Calculated properties

crystal	space group	system	method	electron affinity (EA) [eV]
ZrSSe	Imma	(110) surface, 10.7 Å film	SCAN	5.16
germanium(IV) sulfide-II	-	(110) surface plane, 7.9 Å film	HSE06@PBE	4.35
ordered MoTe0.5S0.5Se	-	2D sheet	GGA-PBEsol	3.74
ordered Hf0.75Ti0.25S2	P-3m1, no. 164	2D sheet, 1 layer	DFT-LDA	5.79